Computed values

At the HSE06 level, oxygen vacancy near the a-ZrO2/a-SiO2 interface (a-ZrO2 side, 0.6 Å from interface 2, local coordination 1 Si + 2 Zr, Fermi level at the valence band maximum of a-ZrO2, O2 molecule reference) (remark: one site in one model; includes a wider rearrangement of the stack; not converged with the cell's size; not checked against measurements) shows a formation energy (charge -1) of 10.85 eV.
According to DD-RSH-CAM, a Cd atom occupying a Ba lattice site (Cd_{Ba}) in tetragonal BTO (remark: the perfect host is probably unstable at 0 K; the carriers may be the host's own; a charge may not be stable) has a highest stable charge of 2 e.
At the PBE0-D3(BJ)/SMD//B3LYP-D4 with no outer waters level, the aqueous conversion of [Cd(C2H7NO)(OH)(H2O)4]⁺ (octahedral, singlet, ligand bound by 1 amine N, protonated at alcohol O) to [Cd(C2H7NO)(OH)(H2O)2]⁺ (square pyramidal, singlet, ligand bound by 1 alcohol OH and 1 amine N, protonated at coordinated alcohol O) (balanced by liquid water; ligand, in any protonation state: ethanolamine) (remark: not checked against measurements) shows a standard Gibbs energy change at 25 °C of -12.9 kJ/mol.
According to r2SCAN, an isolated [110] nanowire with a diameter of 0.46 nm, made of platinum dialuminide in Fm-3m (4 atoms/cell, cell formula Al3Pt, 300 K, I ∥ wire axis) (remark: not checked against measurements; another spin state competes) has a ballistic conductance of 3.98 G₀, a ballistic conductance per cross-sectional area of 1.88 ×10¹⁵ S/m², a ratio to the bulk's ballistic conductance per area of 2.11 and a ratio to the bulk's conductivity (at the same constant relaxation time) of 1.58.
According to rev-vdW-DF2, atomic O adsorbed on Rh(111) precovered with 3.0 PF3 per nm² (1.01 nm² cell) (remark: this method missed its lab check on clean surfaces) has a formation energy (against H2O(g) and H2(g)) of 0.27 eV and a change in adsorption energy from the clean surface (positive if weaker) of 0.05 eV.
At the HISS level, interstitial Cl in amorphous In-Ga oxide (In:Ga = 1:2) (at a site where it rests at charge -1 as a chloride ion, with Cl bonded to Ga at 2.18 Å, Fermi level at the conduction band minimum, against ½Cl2) (remark: a learned potential made the glass; not checked against measurements; one site in one model; includes a lasting rearrangement of the glass) shows a formation energy (charge -1) of -1.29 eV.
According to r2SCAN+rVV10//rev-vdW-DF2, atomic H adsorbed on Al-terminated θ-CuAl2(001) precovered with 10.9 H per nm² (1.83 nm² of surface per periodic cell) (remark: the same calculation in rev-vdW-DF2 missed its lab check on clean surfaces; the clean surface's cell may differ in width) has a change in adsorption energy from the clean surface (positive if weaker) of 0.30 eV.
According to RPBE ΔSCF on r2SCAN+rVV10 geometries, a C atom (in C7H9; bonded to H and 2 C; C-C 1.39 to 1.40 Å) of the adsorbed product of the step Ru(EtCp)2 → Ru(EtCp)* + EtCp* on Ir(111) slab with a p(2×2) array of O adatoms in threefold fcc positions (¼ monolayer) (at a coverage of 0.98/nm²) (remark: not checked against measurements; the product may have lower forms) has a core-level C 1s binding-energy shift (relative to C bonded to H, 2 C and Ru in gaseous Ru(EtCp)2, the lower in binding energy of 2 such, after adding the adsorbate-free surface's work function) of -0.49 eV.
According to r2SCAN on rescaled RPBE geometries, Br in an interstitial position (Br_{i}) in nickel in Fm-3m (spin-polarized FM, ground-state site, Br chemical potential from the isolated Br2 molecule) (remark: not checked against measurements; the small cell strains the interstitial, raising its energy; this functional tends to overestimate metals' moments) has a solution energy (without zero-point energy) of 6.87 eV and a solution energy (with zero-point energy from RPBE) of 6.91 eV.
At the r2SCAN on HSE06 geometries level, the C–C complex (C_{N}–C_{N}) in disilicon dinitride oxide in Cmc2_1 (charge 0, spin 1, about C1 symmetry, nucleus: C with 3 Si at 1.80 to 1.81 Å, part of the defect, 2.88 Å from the atom with the most spin) (remark: in a test radical the isotropic part was over 25% off the all-electron value) shows an isotropic ¹³C hyperfine coupling a of 55.8 MHz and an axial ¹³C hyperfine coupling b (A∥ = a + 2b) of 33.8 MHz.
At the HISS level, a Cr atom occupying a Ti lattice site (Cr_{Ti}) in tetragonal STO (total spin moment of 2 μB in the 0 charge state and 3 μB in the -1 charge state) (remark: depends on the cell's size; may include a distortion of the host itself; such values missed their lab check) shows an emission width at 0 K (electron capture at charge 0) of 0.63 eV.
At the harmonic transition-state theory on rev-vdW-DF2 level, COH(a) → OH(a) + C(a), NiAl(100), Al termination (remark: this method missed its lab check on barriers; the saddle has no imaginary mode on a rigid slab) shows a log10 of the forward rate constant in s⁻¹ (200 °C) of 8.7, a log10 of the forward rate constant in s⁻¹ (300 °C) of 9.2, a log10 of the forward rate constant in s⁻¹ (400 °C) of 9.6 and a log10 of the backward rate constant in s⁻¹ (300 °C, per site at unit coverages) of -12.5.